When Ba2GaNbO6 in P4/mmm (-0.8% uniaxial strain along [100]) is calculated with r2SCAN+D3(BJ)-ATM (remark: doubtful), the mean electron mass is 0.45 electron masses. We ran HSE06+D3 on carbon ditelluride in No. 60 (under biaxial strain of +2.4% in the (001) plane) (remark: doubtful) and found that its mean electron mass is 0.80 electron masses. We ran r2SCAN on Li2InAlSSe3 in P1 and found that its mean electron mass is 0.32 electron masses. When NaScAg2Cl6 in R3 is calculated with rSCAN (remark: doubtful), the mean electron mass is 2.75 electron masses. When C15H7Cl2N4O2 in No. 14 (under 2 GPa pressure) is calculated with HSE12s, the mean electron mass is 0.70 electron masses. We ran PBEsol+D3 on BaCaCdP2 in No. 36 and found that its mean electron mass is 0.34 electron masses. When Ag2SnTiTe4 in No. 42 is calculated with HSE06, the mean electron mass is 1.10 electron masses. When ordered LiTaSe0.5Te1.5 in No. 156 (under 4 GPa pressure) is calculated with TASK, the mean electron mass is 0.44 electron masses. When ordered Zn0.8Hg0.2S0.4Te0.6 in No. 8 is calculated with LAK, the mean electron mass is 0.14 electron masses. We ran r2SCAN on MgGa2S4 in R3m and found that its mean electron mass is 0.14 electron masses. When Nb2Co2GaBi in I-42d is calculated with LDA (remark: doubtful), the mean electron mass is 0.26 electron masses. We ran HSE06+D3 on C4H4N8 in No. 14 (under 1 GPa pressure) and found that its mean electron mass is 1.58 electron masses.